First-principles data

formula; space group; system; theory; remark; result
Heusler TiAlRu2; Fm-3m; neutral Ti vacancy, 32-atom cell, from the pure elements; SCAN; doubtful: it includes the strain energy of another functional's geometry; formation energy 5.05 eV
ScTaPt2Ga2; Pmc21, no. 26; V_Pt[0] (4-fold site), 24-atom cell; PBEsol; -; density of states N(E) averaged over approximately E_F ± 0.4 eV 0.578 states/eV per atom
ordered MgGe0.5Si0.5N2; P21, no. 4; Ga_Si, 1 in 4; PBE; doubtful: it includes the strain energy of another functional's geometry; substitutional energy 4.13 eV
Ti2Ru3RhAl2; P4/mmm, no. 123; Au_Rh, 1 in 4; MACE-MPA-0 (machine-learned potential); -; substitutional energy 1.31 eV
Fe4Co; C2/c; -; PBEsol; -; minimum nearest-neighbour distance 2.363 Å
ordered InSb0.75As0.25; P-43m, no. 215; -; PBEsol; doubtful: it includes the strain energy of another functional's geometry; formation energy referenced to the F-43m phases of InSb and InAs 14.87 meV atom⁻¹
ordered Sc0.6Al0.3In0.1N; Amm2, no. 38; -; r2SCAN; -; mean atomic volume 10.8 Å³/atom
PbSnO2; P4/nmm; sheet, 4 layers; PBE+D3; -; E_vac − E_CBM 2.66 eV